Simulation summary

| compound | space group | case | theory | result |
|---|---|---|---|---|
| rhombohedral graphite (carbon) | - | +1.5% strain along [11-20], no Poisson relaxation | r2SCAN+rVV10 | average nearest-neighbor distance ⟨d_NN⟩ 1.421 Å; minimum distance from C to its nearest neighbors 1.421 Å; longest C bond length in the first coordination shell 1.433 Å |
| CaLaCd | I4mm, #107 | - | LDA | mean density of states in a window of roughly ±0.2 eV centred on E_F 0.954 states/eV per atom; average Fermi velocity 2.951 10⁵ m/s |
| TiW5 | C2/m, #12 | - | PBEsol | bulk modulus B 282 GPa |
| BeAl2SiN4 | I-42m | - | PET-OMat-S (machine-learned potential) | shear modulus (VRH average) 141.4 GPa; Young's modulus (Voigt–Reuss–Hill average) 344.4 GPa; elastic stiffness c11 317.1 GPa; elastic stiffness c12 141.3 GPa; elastic stiffness c13 144.2 GPa; elastic stiffness c33 341.1 GPa |